Ba2SrFe3O9 (#164), under +0.75% shear between [11-20] and [1-100] | HSE | calculated bandgap 0.00 eV
BaTiP2 (#63), in the BaTiAs2 lattice | HSE12 | calculated bandgap 0.00 eV